According to optB88-vdW//rev-vdW-DF2, the formation of Ir* and C2H4* from Ir(C2H4)* on Ir(111) precovered with 5.8 × 10¹⁴ N atoms/cm² (surface cell area 1.03 nm²) (remark: the same calculation in rev-vdW-DF2 missed its lab check on clean surfaces' barriers; the surface itself rearranges; the clean surface was searched harder than the layer; only an estimate, as no saddle converged) has an energy of the transition state less that on the clean surface, both relative to the gas of 1.27 eV.